Task: estimate the PBE0-D3(BJ) on r²SCAN+rVV10 geometries result for one Kr atom in GeSe2 with an amorphous structure (remark: not checked against measurements; a learned potential made the glass; in some cells counted from a lower form of the glass, or one of the path's saddles is unconfirmed, so the barrier may be too low).
Answer: diffusion energy barrier ΔE_diff (top of the easiest pathway through the glass, with the lowest-energy site as zero), median value for 5 cells 1.07 eV

Task: estimate the PBE0-D3(BJ) on r²SCAN+rVV10 geometries result for one CO molecule in TiSi2O6 with an amorphous structure (remark: not checked against measurements; a learned potential made the glass; in some cells counted from a lower form of the glass).
Answer: diffusion energy barrier ΔE_diff (top of the easiest pathway through the glass, with the lowest-energy site as zero), median value for 5 cells 1.41 eV